We ran HSE on C3H6KO7P(001) surface (No. 19) (terminated by H over half a plane of H, O (out of CO), H, C (out of CO), half a plane of H and CP, from the bulk band edges) and found that its electron affinity is 0.2 eV.
When a (001)-oriented surface of copper chromium sulfide (Cu2CrS4) (No. 111) (terminated by 2 S over Cu2Cr, from the bulk band edges) is calculated with HSE, the electron affinity is 4.8 eV.
We ran r²SCAN on Na3BS3(001) surface (No. 15) (terminated by half a plane of Na over BS3, from the bulk band edges) and found that its electron affinity is 1.0 eV.
When a (010)-oriented surface of rubidium magnesium hydride (Rb4Mg3H10) (No. 64) (terminated by RbH over Mg, from the bulk band edges) is calculated with r²SCAN, the electron affinity is -0.2 eV.
When a (31-2)-oriented surface of bismuth manganese sulfide (Bi2MnS4) (No. 12) (terminated by S over Bi, S and BiS2, from the bulk band edges) is calculated with HSE, the electron affinity is 3.3 eV.
We ran HSE on a (31-1)-oriented surface of barium copper hafnium selenide (Ba2Cu2HfSe5) (No. 12) (terminated by Cu over Ba, from the bulk band edges) and found that its electron affinity is 3.4 eV.
We ran HSE on the (110) surface of MnV2O6 (C2/c) (ending in O (out of VO) over V (out of VO) and 2 O, from the bulk band edges) and found that its electron affinity is 5.5 eV.
We ran HSE on a (100)-oriented surface of yttrium selenide (YSe2) (No. 14) (terminated by half a plane of Se over Y, from the bulk band edges) and found that its electron affinity is 5.4 eV.